Calculated properties

MEAM (force field) predicts that Pd (-0.75% biaxial strain in the (111) plane) has a strain energy E_s of 1.564 meV/atom and a direction-averaged in-plane stress σ_ip (positive for tension) of -2.330 GPa.